First-principles data

Calculations on the first intermediate in the aqueous cleavage of the Si-N bond of SiF3-NHCH3 (a cluster model of SiCN) by OH⁻ (3 further explicit waters, etchant at 1 mol/L, associative path; at this point: adduct) with ωB97M-V/SMD//B3LYP-D4 yield a Si(central)–N(leaving) Wiberg index of 0.83, a partial charge on the central Si from IAO population analysis of 1.96 e, an IAO charge q(N) of the leaving atom of -0.88 e and a Wiberg bond order (WBO) of the new silicon–oxygen bond of 0.43. Calculations on 2-formula-unit Ruddlesden–Popper Sr5Ti4O13 cell with 2 Al replacing Ti and 1 vacant O site (lowest-energy config. found, stress σ = 0, s.g. C2) with r2SCAN+rVV10 (remark: not checked against measurements) yield an ECN of Ti of 5.9, a largest deviation of Ti from its ideal lattice site of 0.09 Å, an average bond length d_av of Al of 1.855 Å, a shortest Al–X bond (X = any bonded atom) of 1.770 Å, an ECN of Al of 4.9 and a largest deviation of Al from its ideal lattice site of 0.26 Å. With PBEsol ΔSCF on r2SCAN+rVV10 geometries, we obtain for a Cl atom (bonded to Si) of intact adsorbed SiCl2 on Ir(111), with a quarter layer of O in fcc hollows (2×2) (coverage 0.98 per nm²) (remark: not checked against measurements; a bond of the surface opens) a Cl 2p3/2 BE shift (after adding the work function of the surface without adsorbates, reference: Cl attached to Si in SiCl2 vapor) of -1.61 eV. With optB88-vdW//rev-vdW-DF2, we obtain for the reaction MoOCl4* → MoOCl3* + Cl* on Si-terminated Mo3Si(110) precovered with 5.2 I per nm² (1.35 nm² cell) (remark: the same calculation in rev-vdW-DF2 missed its lab check on clean surfaces' barriers; any barrier to entering the layer is left out; only an estimate, as no saddle converged) a transition-state energy referenced to the vapor-phase reactant of -1.94 eV. With ωB97M-V/SMD//B3LYP-D4 with 12 explicit outer waters, we obtain for the aqueous equilibrium [CrO2(OH)2] + C3H4O4 ⇌ [CrO2(C3H3O4)(OH)(H2O)] (ligand, in any protonation state: malonate) (remark: not checked against measurements, and ωB97M-V/SMD's mean absolute error on binding constants is 2.5 log units; a species often fell apart among outer waters; a species may have a lower form) a logarithmic equilibrium constant log K at 25 °C of -6.5 and a standard Gibbs free energy change for the reaction at 25 °C of 37.3 kJ mol⁻¹. Calculations on Al–F bond scission on Al-terminated NiAl(100) (*Al(N(CH3)2)F2 → *Al(N(CH3)2)F + *F) with rev-vdW-DF2 (remark: this method missed its lab check) yield an intrinsic activation energy of the surface step, from the adsorbed reactant of 0.47 eV and a transition-state energy referenced to the vapor-phase reactant of -2.61 eV. Calculations on a W-on-Hf substitution complexed with a missing Hf atom in monoclinic hafnia (spin magnetic moments of 0 and 1 μB in charge states 0 and -1, respectively) with HSE06 (remark: one charge is never the lowest (negative U)) yield a mass-weighted displacement ΔQ between charge states 0 and -1 of 5.88 amu^½ Å and a maximum atomic displacement between charge states 0 and -1 of 1.08 Å. With RPBE//rev-vdW-DF2, we obtain for N2H4 on Cp-precovered Ru(10-15) (1.8 Cp/nm²) (surface cell area 1.69 nm²) (remark: the same calculation in rev-vdW-DF2 missed its lab check on clean surfaces; the clean surface's cell may differ in width) an E_ads − E_ads(clean surface), positive if weaker of 0.56 eV. With r2SCAN, we obtain for grain-boundary diffusion of Mg in the fcc Cu Σ5 (001) twist boundary (remark: this method missed its lab check) a magnesium interstitial or interstitialcy migration barrier in the [310] direction of 0.87 eV and a magnesium interstitial or interstitialcy migration barrier in the [-130] direction of 0.87 eV. With HSE06, we obtain for a regular Si-O bond adjacent to the SiO2/4H-SiC(11-20) interface (0.2 Å into the 4H-SiC from interface 1, total charge 0, reaction: Si-O + H2O → Si-OH + H-O) (remark: one path at one site in one model; may include a change elsewhere in the stack; the products have a lower arrangement; not checked against measurements) a reverse barrier of 1.38 eV and a ΔE_rxn of 2.00 eV. Calculations on interstitial W in Si2CN4 [Aea2] with DD-RSH-CAM yield a nearest-neighbour W–N distance, charge state +4 of 2.07 Å, a nearest-neighbour W–N distance, charge state +3 of 2.02 Å, a nearest-neighbour W–N distance, charge state +2 of 1.97 Å, a nearest-neighbour W–N distance, charge state +1 of 1.98 Å, a nearest-neighbour W–N distance, charge state 0 of 2.01 Å and a nearest-neighbour W–C distance, charge state -1 of 2.09 Å. Calculations on F on O's site next to Ga on Zr's site in monoclinic ZrO2 [P21/c] (in its lowest form at each charge) with r2SCAN (remark: not checked against measurements) yield a lowest eigenvalue of the elastic dipole tensor in charge state 0 (positive for lattice expansion) of -7.4 eV, an intermediate principal elastic dipole component, charge 0 (sign convention: positive = expansive) of -2.3 eV and a maximum eigenvalue of the elastic dipole tensor P_ij for q = 0 (positive = expansive) of 2.1 eV. Calculations on Ga1 Pt1 Sc1 [Pnma] (monocrystalline, zero surface specularity, mean over crystallographic orientations) with r2SCAN + a Boltzmann size-effect model (remark: not checked against measurements; its bulk resistivity comes from a calculation that missed its lab check) yield a 295 K resistivity of a 5 nm-thick film of 46.5 uOhm cm, a 295 K resistivity of a 10 nm-thick film of 38.3 uOhm cm, a 295 K resistivity of a 20 nm-thick film of 34.1 uOhm cm and a 295 K resistivity of a 50 nm-thick film of 31.7 uOhm cm. Calculations on a neutral monovacancy in tantalum [P42/mnm] (minimum-energy site among the crystallographically distinct Ta positions) with r2SCAN (remark: not checked against measurements) yield a formation energy E_f of 3.2 eV. Experimentally, Ta (bcc, Im-3m) has a vacancy formation energy of 3.1 eV (quenched resistivity). With HSE06-D3(BJ)//r2SCAN+rVV10, we obtain for the etch step (*N)2(*NH)Si(CH3) + HF(g) + H2O(g) → (*N)2SiF(CH3)···*NH2 + H2O(g) (HF adding across the Si-N back bond (to *NH), with H2O as the proton's relay) on β-Si3N4(0001) with a mixed termination of 6.0 NH2 nm⁻² and 6.0 NH nm⁻² (1.50 nm² surface cell) (remark: r2SCAN+rVV10 missed its lab check on barriers) a saddle-point energy relative to the separated-reactant asymptote of 0.13 eV and a reverse barrier height (from an intermediate state) of 0.34 eV. Calculations on indium on the hafnium site near the interface of a-HfO2 on a-InGaZn4O7 (site in the amorphous HfO2 film, 6.0 Å off interface 2, CN = 6 (O)) with HSE06 (remark: one site in one model; a metastable level; this method missed its lab check; includes rebonding) yield an optical (vertical) transition level ε_opt(0→-1) with respect to the valence band maximum of amorphous InGaZn4O7 of 3.06 eV, a relaxation energy after the vertical transition from charge 0 to -1 of 1.78 eV and a mass-weighted displacement ΔQ between charge states 0 and -1 of 7.4 amu^½ Å. Calculations on the transfer of one hydrogen atom from CH3CH2I* to the surface, leaving CH3CHI*, on Rh(111) initially covered with 1.9 Cp rings/nm² (surface cell area 1.57 nm²) with harmonic transition-state theory on r2SCAN+rVV10//rev-vdW-DF2 (remark: the same calculation in rev-vdW-DF2 missed its lab check on clean surfaces' barriers; only an estimate, as no saddle converged; the slab's lower magnetic state isn't used; may be too fast, as any rise to the separated fragments isn't counted; a reactant or product has no intact minimum; further bonds break past the saddle) yield a log10(k_f/s⁻¹) at 200 °C of 10.6, a log10(k_f/s⁻¹) at 300 °C of 11.0 and a log10(k_f/s⁻¹) at 400 °C of 11.2. Calculations on [Mg(C10H12N2O8)(H2O)]²⁻ in aqueous solution (distorted octahedral, singlet, ligand bound by 2 amine N and 3 carboxyl O; ligand, in any protonation state: ethylenediaminetetraacetate) with ωB97M-V/SMD//B3LYP-D4 with no outer waters yield an E(HOMO) of -9.307 eV, a LUMO eigenvalue (state may have diffuse character) of 0.820 eV, a solvation energy ΔE_solv in implicit solvent of -746.3 kJ mol⁻¹ and a total dipole moment (COM origin) of 13.84 D. Calculations on a near-interface P–H complex (P on the Si site) in HfO2/Si(001) (3.1 Å into the silicon from its upper (001) interface with HfO2 (interface 1)) with HISS (remark: one site in one model; its depth differs with its charge; not checked against measurements) yield a passivation reaction energy ΔE_r (products minus reactants, H2 molecules as the atom reservoir, E_F at mid-gap of Si) of -0.58 eV. With HSE06 (partly with r2SCAN force constants) + T-matrix and Boltzmann transport, we obtain for Pd on Ga's site in beta-Ga2O3 [C2/m] (octahedral Ga site, charge +1, no free-carrier scattering, 1e20 defects/cm³, 300 K, relaxation-time approximation) (remark: the same calculation in r2SCAN missed its lab check on dopants that give free carriers; the defect's scattering is probably a little low) a phonon frequency at 50% cumulative lattice thermal conductivity of 2.2 THz and a phonon mean free path ℓ at which the normalised accumulated κ is 50% of 76 nm. With HSE06 + one-dimensional multiphonon theory, we obtain for substitutional Ge complexed with substitutional Mg in carbon [Fd-3m] (spin magnetic moments of 1 and 0 μB in charge states -1 and -2, respectively) (remark: it has rearranged away from the named sites; the pair isn't bound at some charges; such values missed their lab check badly, and real capture can be far faster) an electron-capture cross section of the -1 charge state at 300 K, direct multiphonon process of 9.2e-19 cm², an electron-capture cross section of the -1 charge state at 150 K, direct multiphonon process of 1.1e-19 cm², an electron-capture cross section of the -1 charge state at 450 K, direct multiphonon process of 2.2e-18 cm², a direct multiphonon electron capture coefficient at 300 K for the defect in charge state -1 of 1.5e-11 cm³/s and an E_a of the electron capture cross section around 300 K, defect initially in charge state -1 of 0.06 eV. With r2SCAN, we obtain for an extra Sn atom in OSG (SiCOH) with a CH3:Si ratio of 1:3 (charge state q = 0, lowest-energy site per supercell, averaged over supercells) (remark: this method missed its lab check; the glass is a bond-switching model) a minimum interatomic distance to Sn of 1.77 Å. With rev-vdW-DF2 with HSE06 band edges, we obtain for a Ge-on-Bi substitution in rhombohedral bismuth telluride [R-3m] (each chemical potential set to the energy per atom of the pure element) (remark: not checked against measurements) a formation energy for E_F in the middle of the band gap of 0.41 eV and a lowest-formation-energy charge state at midgap of -1 e. With HISS, we obtain for a regular O atom near the interface of SiO2 on Si(110) (1.0 Å into the amorphous SiO2 from interface 2, total charge +1, reaction: H in a bond of the channel → H on the interface's O) (remark: one path at one site in one model; may include a change elsewhere in the stack; not checked against measurements) an E_TS − E_IS of 1.76 eV, a reverse barrier of 1.89 eV and a ΔE_rxn of -0.13 eV. With HSE06+rVV10 on r2SCAN+rVV10 geometries, we obtain for single Zr atom on S-deficient freestanding monolayer 1T-PtS2, with a closest pair of S atoms removed from the top and bottom surfaces (remark: not checked against measurements; may not be converged; the empty opening is metastable; a trap on the path costs more to leave; leaving the opening costs more) a penetration barrier through the sheet from the landing site of 0.19 eV. With HISS, we obtain for an In-on-Zn substitution complexed with a missing O atom in wurtzite zinc oxide (spin state with total moment 0 μB for defect charge +3 and 1 μB for defect charge +2, metastable form of the defect at charge +2) (remark: one charge is never the lowest (negative U); the pair isn't bound at some charges; such values missed their lab check) an E(q = +3, R_eq of q = +2) − E(q = +3, R_eq of q = +3) of 1.65 eV. Calculations on the etch step (*O)3Si(NH2) + HF(g) + H2O(g) → (*O)3SiF + H2O(g) + NH3(g) (HF replacing NH2, with H2O as the proton's relay) on α-cristobalite SiO2(101) with 4.9 NH2 per nm² (1.63 nm² cell) with HSE06-D3(BJ)//r2SCAN+rVV10 (remark: not checked against measurements; the surface is metastable, as it has a lower form) yield an energy of co-adsorption of both molecules prior to reaction (exothermic negative) of -1.28 eV, an energy of the separated products relative to the separated reactants of -0.63 eV, a reaction energy ΔE at the most favourable site found (isolated reactants to isolated products) of -0.76 eV, a reaction energy before product desorption (relative to isolated reactants) of -1.46 eV and a product desorption energy (total for both gas molecules) of 0.83 eV. Calculations on an m-ZrO2 (111) slab in vacuum (P21/c, 6 cation layers) (bare, La_Zr (1) with H_i (1) per 49 Å² cell, both in the surface cation layer) with r2SCAN+rVV10 (remark: not checked against measurements) yield an effective coordination number averaged over La sites of 5.6, an average length of the bonds formed by lanthanum of 2.408 Å, an average Bader charge on the lanthanum atoms of 2.19 e, a smallest La-to-H distance r_min of 4.29 Å and an avg. bond-vector change (far from dopants) of 0.01 Å. Calculations on an As interstitial defect in stibnite antimony sulfide (each chemical potential set to the energy per atom of the pure element) with HSE06 (remark: a lower state may be missing; not checked against measurements) yield a formation energy for E_F in the middle of the band gap of 1.44 eV, a lowest-formation-energy charge state at midgap of 1 e, an energy of formation for net charge +3 with the electron chemical potential at the VBM of -1.22 eV, an energy of formation for net charge +1 with the electron chemical potential at the VBM of 0.52 eV, an energy of formation for net charge -1 with the electron chemical potential at the VBM of 2.91 eV and an energy of formation for net charge -3 with the electron chemical potential at the VBM of 5.75 eV. Calculations on the fourth transition state in the aqueous cleavage of the Zn-O bond of Zn(OH)(H2O)2-OZn(OH)(H2O)2 (a cluster model of an oxide of In, Ga, Zn or Sn, such as IGZO or ITO) by two HF (3 further explicit waters, etchant at 1 mol/L, its parts already together, a path on which the metal first binds the new group; at this point: Zn-O breaks) with B3LYP-D4/C-PCM yield a Zn–O distance to the leaving group of 2.687 Å and an abs(ν_imag) of 106 cm-1. Calculations on the Si self-interstitial in 4H-silicon carbide [P63mc] (4H polytype, charge +1, spin 1/2, about C1 symmetry, nucleus: Si with 4 C at 1.82 to 2.03 Å and 1 Si at 2.35 Å, 3.43 Å from the atom with the most spin) with HSE06 (remark: this charge is never the stable one; probably depends on the cell's size; sensitive to the k-mesh; rough, as it's sensitive to the k-mesh; the isotropic part lacks core polarization) yield a Fermi-contact hyperfine coupling a for silicon-29 of -39.6 MHz and a ²⁹Si anisotropic hyperfine parameter b (with A∥ = a + 2b) of -5.78 MHz. Calculations on hydrogen interstitial at a coherent twin boundary (CTB) lying on (111) in platinum [Fm-3m] with r2SCAN yield a Q_Bader(H), lowest-energy fault site of -0.02 e, a nearest-neighbor distance of H at the most stable fault site of 1.736 Å, a Q_Bader(H), far from the fault of -0.06 e, a d_NN(H) far from the fault of 1.805 Å and a ΔV_rel at a site remote from the fault plane of 4.0 Å³.